Simulation summary

| crystal | symmetry | method | enthalpy of formation [eV per atom] | experimental value |
|---|---|---|---|---|
| SrSc2Se4 | P2/m | r²SCAN+rVV10 | -2.08 | - |
| Gd2Ru3Ge5 | Ibam | r²SCAN | -0.66 | - |
| CsCl-type MgO | - | r²SCAN | -2.16 | MgO (NaCl type, Fm-3m): formation enthalpy = -601.7 kJ/mol (298 K) |
| Ba2MnZrSe5 | Cmc2_1 | r²SCAN+rVV10 | -1.81 | - |
| ScMgIr4 | F-43m | r²SCAN | -0.54 | - |
| Yb2Cu3(TeO3)4Cl4 | P-1 | r²SCAN+U+rVV10 | -1.60 | - |
| HfTi2Nb3 | P-1 | r²SCAN | 0.06 | - |
| Hf6Fe5Zn | Immm | r²SCAN | -0.13 | - |
| Ca5SnCl12 | C2/m | r²SCAN+rVV10 | -2.50 | - |
| TlAcMn2O6 | Imm2 | r²SCAN+U | -2.19 | - |
| La3Y2Sn3 | P6_3/mcm | r²SCAN | -0.84 | - |
| ZrTiMo | Imma | r²SCAN | -0.07 | - |
| Co2HfIn | Fm-3m | r²SCAN | -0.30 | - |
| MnAu4Zn3 | I4/mmm | r²SCAN | -0.25 | - |
| K8CaPo6 | I-42m | r²SCAN+rVV10 | -1.10 | - |
| HfRhGa4 | Cmcm | r²SCAN | -0.44 | - |